Simulation summary

Formula & Case & Theory & Remark & O 1s XPS binding energy referred to the vacuum level of the surface before adsorption and calibrated to a single measured peak [eV] & O 1s relative binding energy (substrate line set to zero) [eV] & O 1s BE shift from the substrate line (initial-state part only) [eV] & Final-state (screening) contribution to the O 1s binding energy shift from the substrate line [eV] \\
\hline
α-cristobalite SiO$_2$(101) slab with single (Q3) silanols at a coverage of 4.9 nm⁻² & surface O atom (bonded to Si, and to In of the adsorbate; 0.1 Å above the adsorbate-free surface's top heavy atom; one of 2 alike) beside reacted In(NMe2)3 (turned into C6H20InN3 (with H2 from the slab, on O)), coverage 0.61 per nm² & r²SCAN ΔSCF on r²SCAN+rVV10 geometries & its lab check passed, but had no case like this; other products may be lower & 536.00 & -1.97 & -1.30 & -0.67 \\